Simulation summary

Formula, Symmetry, Case, Method, Remark, Result
Sr6TeS4Se, C2/m, at 0.5 GPa, HSE06, -, volume 29 Å³/atom
ordered Ta0.5Nb0.5N, Imm2, (001) in-plane biaxial strain of -1%, SCAN, doubtful, hole mass (harmonic mean over directions) 0.169 m_e
YUO4, I4_1/amd, -, HSE06, -, largest spin moment on one atom 0.886 μB
BaMg2Si2O7, C2/c, "+2% uniaxial strain along [100], other dimensions held", HSE06, -, calculated smallest direct gap 6.455 eV; hole mass (harmonic mean over directions) 4.947 m_e